compound & system & method & remark & result \\
\hline
amorphous HfO2 with 6.7 OH per nm² & bis(ethylcyclopentadienyl)ruthenium adsorbed on a full inhibitor layer of bis(dimethylamino)dimethylsilane (bound by SiMe2(NMe2)2 + H* → SiC4H12N* + C2H7N; 1.7 per nm²), 1.19 nm² cell & transition-state theory on HSE06-D3(BJ)//r2SCAN+rVV10 & not checked against measurements; one patch of a glass that a learned potential made; with estimated vibrations & Arrhenius activation energy of molecular desorption (250 °C) 0.79 eV; log10 of the rate constant of molecular desorption in s⁻¹ (150 °C) 8.9; log10 of the rate constant of molecular desorption in s⁻¹ (250 °C) 10.7; log10 of the rate constant of molecular desorption in s⁻¹ (350 °C) 11.9 \\
amorphous TiO$_2$ surface bearing 4.1 OH groups per nm² & tetrakis(dimethylamido)hafnium adsorbed, 1.46 nm² surface unit cell & transition-state theory on r2SCAN+rVV10 & not checked against measurements; one patch of a glass that a learned potential made & Arrhenius activation energy of molecular desorption (250 °C) 2.32 eV; log10 of the prefactor of molecular desorption in s⁻¹ (250 °C) 24.6; log10 of the rate constant of molecular desorption in s⁻¹ (150 °C) -3.0; log10 of the rate constant of molecular desorption in s⁻¹ (250 °C) 2.3; log10 of the rate constant of molecular desorption in s⁻¹ (350 °C) 5.8; log10 of the rate constant of molecular desorption in s⁻¹ (450 °C) 8.4 \\
bare ruthenium(0001) & tricarbonyl(trimethylenemethane)ruthenium adsorbed on a full inhibitor layer of thiophene (bound by thiophene → C4H4S*; 2.5 per nm²), less one molecule per cell,, 1.57 nm² surface unit cell & transition-state theory on r2SCAN+rVV10 & not checked against measurements; it binds more strongly between the inhibitors; with estimated vibrations & Arrhenius activation energy of molecular desorption (250 °C) 0.73 eV; log10 of the prefactor of molecular desorption in s⁻¹ (250 °C) 17.6; log10 of the rate constant of molecular desorption in s⁻¹ (150 °C) 8.8; log10 of the rate constant of molecular desorption in s⁻¹ (250 °C) 10.5; log10 of the rate constant of molecular desorption in s⁻¹ (350 °C) 11.6 \\
bare W(110) & bis(ethylcyclopentadienyl)ruthenium adsorbed on a full inhibitor layer of pyridine (bound by pyridine → C5H4N* + ½ H2; 4.7 per nm²), less one molecule per cell,, 1.48 nm² cell & transition-state theory on r2SCAN+rVV10 & not checked against measurements; with estimated vibrations & Arrhenius activation energy of molecular desorption (250 °C) 1.19 eV; log10 of the prefactor of molecular desorption in s⁻¹ (250 °C) 18.2; log10 of the rate constant of molecular desorption in s⁻¹ (150 °C) 4.0; log10 of the rate constant of molecular desorption in s⁻¹ (250 °C) 6.8; log10 of the rate constant of molecular desorption in s⁻¹ (350 °C) 8.6 \\
hydroxylated monoclinic ZrO2(-111), with 4.5 bridging OH per nm² & tetrakis(dimethylamido)hafnium adsorbed on a full inhibitor layer of butylphosphonic acid (bound by BuPO3H2 + OH* → PC4H10O3* + H2O; 4.5 per nm²), less one molecule per cell,, 1.33 nm² cell & transition-state theory on optB88-vdW//r2SCAN+rVV10 & not checked against measurements; the reference layer relaxed to a lower form; with estimated vibrations & Arrhenius activation energy of molecular desorption (250 °C) 1.04 eV; log10 of the rate constant of molecular desorption in s⁻¹ (150 °C) 6.7; log10 of the rate constant of molecular desorption in s⁻¹ (250 °C) 9.1; log10 of the rate constant of molecular desorption in s⁻¹ (350 °C) 10.7 \\
amorphous Al2O3 with 7.2 OH per nm² & MoO2Br2 adsorbed on a full inhibitor layer of acetylacetone (enol) (bound by Hacac + OH* → C5H7O2* + H2O; 3.6 per nm²), less one molecule per cell,, 1.11 nm² cell & transition-state theory on rev-vdW-DF2//r2SCAN+rVV10 & not checked against measurements; one patch of a glass that a learned potential made; the slab has a lower form; with estimated vibrations & Arrhenius activation energy of molecular desorption (400 °C) 0.76 eV; log10 of the rate constant of molecular desorption in s⁻¹ (250 °C) 10.6; log10 of the rate constant of molecular desorption in s⁻¹ (400 °C) 12.3 \\
amorphous Ta$_2$O$_5$ surface bearing 4.7 OH groups per nm² & H2O adsorbed on a full inhibitor layer of trimethoxy(propyl)silane (bound by Si(nPr)(OMe)3 + H* → SiC5H13O2* + CH4O; 1.6 per nm²), 1.27 nm² surface unit cell & transition-state theory on ωB97M-V//r2SCAN+rVV10 & r2SCAN+rVV10 missed its lab check on layers' densities and losses; one patch of a glass that a learned potential made; the slab has a lower form & Arrhenius activation energy of molecular desorption (250 °C) 0.39 eV; log10 of the rate constant of molecular desorption in s⁻¹ (150 °C) 10.8; log10 of the rate constant of molecular desorption in s⁻¹ (250 °C) 11.7; log10 of the rate constant of molecular desorption in s⁻¹ (350 °C) 12.3; log10 of the rate constant of molecular desorption in s⁻¹ (450 °C) 12.7 \\
bare molybdenum(110) & bis(ethylcyclopentadienyl)ruthenium adsorbed on a full inhibitor layer of acetylacetone (enol) (bound by Hacac → C5H7O2* + ½ H2; 3.3 per nm²), less one molecule per cell,, 1.54 nm² surface unit cell & transition-state theory on r2SCAN+rVV10 & not checked against measurements; with estimated vibrations & Arrhenius activation energy of molecular desorption (250 °C) 0.74 eV; log10 of the prefactor of molecular desorption in s⁻¹ (250 °C) 18.2; log10 of the rate constant of molecular desorption in s⁻¹ (150 °C) 9.4; log10 of the rate constant of molecular desorption in s⁻¹ (250 °C) 11.1; log10 of the rate constant of molecular desorption in s⁻¹ (350 °C) 12.2 \\